We ran r2SCAN meta-GGA on Fr2CmO3 (space group Cmc21) and found that its formation energy per atom is -2.10 eV/atom.

When Ca2TiRh4As3 (space group P-4m2) is calculated with r2SCAN meta-GGA, the formation energy per atom is -0.92 eV/atom.